Calculated properties

| Crystal | Symmetry | Case | Theory | Calculated bandgap energy [eV] | lab value |
|---|---|---|---|---|---|
| Cu1 Ga1 Ni1 Pd1 | I$\bar{4}$m2, tetragonal | - | HSE12 | 0.0 | - |
| Cd3 Pb1 S1 Se2 Te1 | Cm, monoclinic | - | HSE06 | 2.0 | - |
| Cl6 Cs1 In1 K1 Li1 | P3m1, trigonal | - | DD-RSH-CAM | 7.2 | - |
| rock-salt BaO | - | at p = 0.5 GPa | LC-ωPBE | 8.5 | BaO (rocksalt, Fm-3m) at ambient pressure: band gap = 4.0 eV |